## B1 lanthanum phosphide
PET-OMAD-S (machine-learned potential) results
remark: without LO-TO splitting
ω_max(Γ): 146 cm^-1

## AgAl [I41/amd]
PBEsol results
remark: without LO-TO splitting
ω_max(Γ): 268 cm^-1

## KZnAs [P63/mmc], +1.5% uniaxial strain along [0001]
PBEsol results
remark: without LO-TO splitting
ω_max(Γ): 243 cm^-1

## TaAu [P4/mmm]
PBEsol results
remark: without LO-TO splitting
ω_max(Γ): 153 cm^-1

## dicalcium nitride [R-3m], +1.5% (0001) biaxial strain, out-of-plane dimension fixed
revPBE results
remark: without LO-TO splitting
ω_max(Γ): 376 cm^-1

## hafnium nitride [P63/mmc], in the NbN lattice
PET-OMat-S (machine-learned potential) results
remark: without LO-TO splitting
ω_max(Γ): 650 cm^-1

## Ti2TaWN2 [P4mm]
PET-OMat-S (machine-learned potential) results
remark: without LO-TO splitting
ω_max(Γ): 544 cm^-1

## hexagonal tungsten carbide [P-6m2], biaxial ε∥ = +0.75%, (10-10) plane
r2SCAN results
remark: without LO-TO splitting
ω_max(Γ): 610 cm^-1

## AlCd2Zr [Fm-3m]
PBEsol results
remark: without LO-TO splitting
ω_max(Γ): 184 cm^-1

## Nowotny–Juza lithium zinc arsenide, biaxial ε∥ = -1%, (001) plane
PBEsol results
remark: without LO-TO splitting
ω_max(Γ): 342 cm^-1

## rocksalt titanium carbide [Fm-3m], under an applied pressure of 9 GPa
MEAM (force field) results
remark: without LO-TO splitting
ω_max(Γ): 687 cm^-1

## fluorite-type Ga2Pt [Fm-3m]
PET-OMAD-S (machine-learned potential) results
remark: without LO-TO splitting
ω_max(Γ): 171 cm^-1